Computed values

β-Si3N4 (space group P63/m), Hf on Si's site next to Si on N's site, in its lowest form at each charge
functional: DFT-HSE06
remark: the supercell may bias an open shell's anisotropy; not checked against measurements
dE_f/dε for biaxial strain in the (001) plane, tension positive, q = 0: -371 meV/%
rate of change of the formation energy with uniaxial-stress tensile strain along [100], q = 0, lowest value over orientations: -175 meV/%
maximum ∂E_form/∂ε over orientations, uniaxial tension along [100] with lateral relaxation, charge state 0: 7 meV/%

ZrN (space group Fm-3m), Si substituting for N at the cation-centred (111) coherent twin boundary
functional: DFT-r2SCAN
remark: not checked against measurements; the reference site may not be converged
segregation energy at the site closest to the fault plane (negative = bound): -0.424 eV
change in fault energy per 1% of sites, estimated for a dilute random solid solution: -5.6 mJ/m²

hydroxylated hexagonal La2O3(0001), with 10.0 OH per nm², band of the O-H stretch of weakly hydrogen-bonded OH bonded to three La (the higher in wavenumber of 2 such; 2 modes per cell) at the reacting site before the step O-H* + HfCl4 → O-HfCl3* + HCl, 1.2 nm² cell
functional: r2SCAN+rVV10
remark: such values missed their lab check in r2SCAN+rVV10; one of several forms of this termination; rough for a hydrogen-bonded group
anharmonicity-corrected wavenumber (Morse model): 3591 cm-1

oxidative addition [Ir(Me-amd)(CO)2] + CH4 → [IrH(Me-amd)(CH3)(CO)2] in the gas phase, Me-amd: N,N'-dimethylacetamidinate
functional: PW6B95-D3(BJ)//ωB97X-D3(BJ)
remark: the same calculation in ωB97M-V missed its lab check on transition metals' reaction enthalpies
enthalpy change of the reaction at 298 K: 56.1 kJ mol⁻¹

In-Ga-Zn oxide (amorphous, 2:3:1 metal atomic ratio), Ga atom (neighbours O at 1.83, 1.91, 1.92 and 1.99 Å; H at 1.76 Å; nearest metal Ga at 2.93 Å; 1.76 Å from the defect) at an O vacancy holding one H (charge -1; as H on metal; the missing O was bonded to 1 In, 2 Ga and 1 Zn; nearest metals Zn at 1.6 Å, Ga at 2.0 Å, Ga at 2.1 Å, In at 2.5 Å and Ga at 2.9 Å)
functional: HSE06 ΔSCF on r2SCAN geometries
remark: not checked against measurements; a learned potential made the glass; it may ionize in a larger cell; metals trap two of the electrons, and in HSE06 such forms are almost never as stable as charge +1; without the cell's charged background, about 0.2 eV higher per unit of positive charge
gallium 2p core-level binding energy minus its mean value in the film without defects: -0.39 eV

reaction Cu(hfac)(cod)* → Cu(cyclo[CH2CH2CHCHCH2CHCHCH])(hfac)* + H* on Al-terminated θ-CuAl2(001) precovered with 13.7 H per nm², 1.83 nm² cell, cod: 1,5-cyclooctadiene, hfac: hexafluoroacetylacetonate
functional: harmonic transition-state theory on optB88-vdW//rev-vdW-DF2
remark: the same calculation in rev-vdW-DF2 missed its lab check on clean surfaces' barriers; the surface itself rearranges; the layer rearranges into a higher form than its reference, and a lower one may exist; an adsorbed state may be short-lived; it may split as it lands; may include a further rebuilding of the surface; may be too fast, as any rise to the separated fragments isn't counted
decadic logarithm of the forward rate coefficient in s⁻¹ at 200 °C: -5.3
decadic logarithm of the forward rate coefficient in s⁻¹ at 300 °C: -2.1
decadic logarithm of the forward rate coefficient in s⁻¹ at 400 °C: 0.2

HfZrO4 (space group Pc), Mg on Hf's site next to a vacancy of O, an ordered alloy, in its lowest form at each charge
functional: DFT-r2SCAN
remark: not checked against measurements
charge-state -2 relaxation volume, Fermi level pinned to the valence band edge: -0.9 Å³
relaxation volume ΔV_rel of the -2 charge state, Fermi energy at the conduction band edge: -5.1 Å³
formation energy shift per percent of tensile biaxial (001) strain, q = -2, at EF = EV: 14 meV/%
rate of change of formation energy with axial tensile strain, stress applied along [100] only, charge -2, electron chemical potential at the valence band maximum: 47 meV/%

the reaction Si3H8* + Cl* → SiH3SiH2SiH2* + HCl* on Si-terminated NbSi2(10-12) precovered with 9.1 Cl per nm², 1.53 nm² cell
functional: rev-vdW-DF2
remark: this method missed its lab check on clean surfaces' barriers; the surface itself rearranges; an adsorbed state may be short-lived; it may split as it lands; the layer rearranges into a higher form than its reference, and a lower one may exist; the layer has a lower arrangement that the search missed; the barrier may be too high, as the path starts above the reactants' lowest state; the search may have missed a lower arrangement of the layer; may include a further rebuilding of the surface
activation energy relative to the separately adsorbed reactants: 2.36 eV